When an O vacancy near the interface of amorphous HfO2 on amorphous InGa3Zn2O8 (4.1 Å into the amorphous InGa3Zn2O8 from interface 1, at a site bonded to 1 Ga + 2 In) is calculated with TASK (remark: one site in one model; a metastable level in HSE06; the glass itself may hold the carrier; a nearby site is lower; a lower structure may be missing; the same calculation in HSE06 missed its lab check), the ε(+2/+1) − E_VBM, a-InGa3Zn2O8 is 2.60 eV.
When tin on the gallium site with added hydrogen near the interface of a-Al2O3 on a-InGa3Zn2O8 (6.3 Å from interface 1 on the amorphous InGa3Zn2O8 side) is calculated with HSE06 (remark: one site in one model; a metastable level; the glass itself may hold the carrier; this method missed its lab check), the ε(+1/0) − E_VBM, a-InGa3Zn2O8 is 2.17 eV.